First-principles data

Task: estimate the PBEsol result for BaEuAg₂Cu₂Ge₄ in C222, no. 21.
Answer: E_f -0.4 eV atom⁻¹

Task: estimate the rVV10 result for niobium(IV) sulfide in R3̄m, no. 166.
Answer: atomic volume 20 Å^3/atom